Computed values

compound  space group  case  method  remark  result
Cd$_{2}$Fe$_{3}$Si  R$\bar{3}$m  -  HSE12s  -  atomic volume 15.9 Å^3/atom
trigonal Mo2SSeTe2  P3m1, No. 156  -  PBEsol  doubtful: it includes the strain energy of another functional's geometry  formation energy -0.46 eV atom⁻¹
SnPtS2Se2  P-3m1  -  rVV10  -  density of electronic states g(E) within roughly 0.2 eV on either side of the Fermi level 0.151 states/eV per atom; G$_{VRH}$ 21.33 GPa; Young's modulus E in the Hill approximation 55.01 GPa; C11 127.0 GPa; C12 46.50 GPa; C13 29.24 GPa
FeCoB$_{2}$  Imm2  -  r2SCAN  without LO-TO splitting  highest phonon wavenumber at q = 0 (without LO–TO splitting) 906 cm⁻¹
K$_{3}$AgTe  P6$_{3}$/m  -  r2SCAN  doubtful  density of electronic states g(E) within roughly 0.2 eV on either side of the Fermi level 0.428 states/eV per atom
monoclinic Cs3KRb2Au3Cl3  Cm  -  HSE06  -  theoretical minimum direct band gap 3.352 eV
InGa$_{4}$N$_{2}$As$_{3}$  R3m  -  SevenNet-0 (machine-learned potential)  -  atomic volume 19.9 Å^3/atom
SnPbGe$_{3}$Si$_{3}$  Pm  under biaxial strain of -1% in the (001) plane  r2SCAN  -  atomic volume 24.6 Å^3/atom
Sr$_{2}$CaSe$_{3}$  P$\bar{3}$m1  -  PBEsol  -  wavenumber of the lowest-lying optical phonon at the Brillouin zone centre (negative if imaginary) 80.22 cm⁻¹; ε$_{∞}$ (isotropic average) 5.564; long-wavelength index of refraction (isotropic average) 2.359; extraordinary minus ordinary refractive index 0.003
Ba$_{2}$RuAlO$_{6}$  Fm$\bar{3}$m  [110]–[001] shear strain: +4.5%  HSE06  not the ground state  mean nearest-neighbor separation 2.121 Å; shortest Ba–X distance (X in the first shell) 2.737 Å; largest Ba–ligand distance in the first coordination shell 2.825 Å
In$_{2}$GaAl$_{3}$As$_{6}$  C222  -  BEEF-vdW  doubtful: it includes the strain energy of another functional's geometry  formation energy -0.35 eV atom⁻¹
NaAgGa2Te4  I-4  -  HSE06  without LO-TO splitting  highest phonon wavenumber at q = 0 (without LO–TO splitting) 207 cm⁻¹
NiIn2  P4/mmm  -  r2SCAN  -  formation energy -0.14 eV atom⁻¹
BiSbTe$_{3}$  P2$_{1}$/m  -  HSE06  -  theoretical E$_{gap}$ 0.77 eV
BiGaO$_{2}$S  P4mm  -  PBEsol on HSE06 bands + spin-orbit coupling  -  direction-averaged μ$_{e}$ at 300 K 114.1 cm²/(V s); in-plane (basal) electron mobility at 300 K 118.4 cm²/(V s); electron mobility μ$_{e}$ in the c direction at 300 K 105.6 cm²/(V s); isotropically averaged hole mobility (T = 300 K) 23.29 cm²/(V s); hole mobility within the (001) plane at 300 K 28.12 cm²/(V s); c-axis hole mobility at 300 K 13.62 cm²/(V s)
Ni$_{5}$AsTe$_{2}$  I4/mmm  -  HISS  -  theoretical E$_{gap}$ 0.00 eV
NbIrCo$_{2}$  P4/mmm  under biaxial strain of +0.8% in the (110) plane  r2SCAN  -  electron-phonon resistivity at 300 K 11.1 μΩ cm
HfZn$_{3}$  Pm$\bar{3}$m  -  SCAN  -  atomic volume 15.6 Å^3/atom
Al$_{3}$BP$_{4}$  Pmm2  -  HSE06  -  volumetric mass density 2.480 g cm⁻³; mean nearest-neighbor separation 2.182 Å; lattice constant a 3.664 Å; length of lattice vector b 7.431 Å; lattice parameter c 5.303 Å; mean distance between the aluminum site and the 4 closest atoms 2.351 Å
RhAgCu4  P4/mmm  -  PBEsol  -  wavenumber of the lowest-lying optical phonon at the Brillouin zone centre (negative if imaginary) 87.53 cm⁻¹
CuCrSe$_{2}$ (copper chromium diselenide)  R3m  under 15 GPa pressure  r2SCAN  -  density of electronic states g(E) within roughly 0.2 eV on either side of the Fermi level 0.060 states/eV per atom; spin polarisation near the Fermi level 76.45 %; maximum spin magnetic moment on a single atom 2.889 Bohr magnetons
Cd2Hg2SeS2Te  Pm  +1% uniaxial strain along [010]  Stillinger-Weber (force field)  -  atomic volume 27.8 Å^3/atom
Sc2GaN3  C2/c  -  r2SCAN  without LO-TO splitting  highest phonon wavenumber at q = 0 (without LO–TO splitting) 665 cm⁻¹
SrCaZn$_{2}$Cl$_{8}$  I$\bar{4}$  -  SOGGA  -  directionally averaged hole effective mass (harmonic mean) 1.470 m₀; alloy formation enthalpy from the I41/a parent compounds SrZnCl$_{4}$ and CaZnCl$_{4}$ 2.774 meV per atom
MgRh$_{2}$In  Fm$\bar{3}$m  -  LDA  -  atomic volume 15.0 Å^3/atom
Zr3Nb2WN6  P3m1  -  r2SCAN  -  density of electronic states g(E) within roughly 0.4 eV on either side of the Fermi level 0.337 states/eV per atom
stannite Cu$_{2}$HgSnS$_{4}$  -  +2% [110] uniaxial strain  r2SCAN+SOC  -  E$_{strain}$ 1.950 meV per atom; applied uniaxial stress (σ > 0 for tension) 1.474 GPa
Ta$_{5}$In$_{3}$  Cmmm  -  PBEsol  -  atomic volume 18.6 Å^3/atom
Na$_{2}$Bi$_{2}$O$_{2}$SSe  P4mm  -  r2SCAN  -  lattice constant a 4.039 Å; lattice parameter c 9.394 Å; volumetric mass density 6.577 g cm⁻³; mean nearest-neighbor separation 2.535 Å; shortest Na–X distance (X in the first shell) 2.695 Å; largest Na–ligand distance in the first coordination shell 2.856 Å
InB4PAs4  I-4  -  PBEsol  -  K$_{0}$ 118 GPa
Ag$_{6}$CuNiIn$_{4}$  Cm  -  HISS  -  alloy formation enthalpy from the Amm2 parent compounds Ag$_{3}$CuIn$_{2}$ and Ag$_{3}$NiIn$_{2}$ 0.103 meV per atom
CaLa$_{2}$Ga$_{3}$  P4/mmm  -  PBEsol  without LO-TO splitting  highest phonon wavenumber at q = 0 (without LO–TO splitting) 179 cm⁻¹